DFT results

Within DFT (r2SCAN), the (10-11) surface of ScFe6Ge6 (P6/mmm) (ending in half a plane of Sc over Ge) is found to have a surface energy of 1.59 J/m².
The (001) surface of Ba3ZnON2 (P4/mmm) (ending in BaO over Ba, from the bulk band edges) was studied in hybrid DFT (HSE06) (remark: The ionisation energy lies outside the usual range, so it may be wrong), where its ionization potential equals 2.45 eV.
Ga vacancy in In3GaO6 (R-3) (site 3a at 0 0 0) was studied in r2SCAN with HSE06 band edges (remark: further charges may be stable), where its transition level above valence band (+2/+1) equals 0.72 eV, its transition level below conduction band (+2/+1) equals 2.28 eV, its transition level above valence band (+1/0) equals 1.47 eV, its transition level below conduction band (+1/0) equals 1.52 eV, its transition level above valence band (-2/-3) equals 2.15 eV and its transition level below conduction band (-2/-3) equals 0.84 eV.
Within r2SCAN with HSE06 band edges, a Sr vacancy defect (Vac_{Sr}) in Sr2CoTaO6 (No. 225) (remark: further charges may be stable) is found to have a zero phonon line (electron capture at charge -1) of 3.47 eV, a relaxation energy (electron capture at charge -1) of 0.59 eV, a mean phonon energy (electron capture at charge -1) of 85 meV, a lower bound on the Huang Rhys factor (electron capture at charge -1) of 6.9, a classical barrier to nonradiative capture (electron capture at charge -1) of 3.49 eV and an emission peak if radiative (electron capture at charge -1) of 2.88 eV.
Within r2SCAN with HSE06 band edges, antisite Ca on the Pd sublattice (Ca_{Pd}) in Ca2PdO4 (No. 55) (remark: further charges may be stable) is found to have an emission width at 300 K (electron capture at charge -1) of 0.40 eV.
Within r2SCAN with HSE06 band edges, a K vacancy defect (Vac_{K}) in KNd(SO4)2·H2O (No. 14) (remark: further charges may be stable; 4f levels left out) is found to have a transition level above valence band (0/-1) of 1.73 eV and a transition level below conduction band (0/-1) of 5.80 eV.
Antisite Sr on the Ca sublattice (Sr_{Ca}) in ordered Sr0.5Ca0.5O (No. 141) (in the growth that favours it most) was studied in r2SCAN with HSE06 band edges, where its formation energy with Fermi level in mid gap equals -0.01 eV.
A (101) slab of In2TeS4 (No. 87) (S termination above In, S and Te, from the bulk band edges) was studied in hybrid DFT (HSE06), where its electron affinity equals 4.05 eV.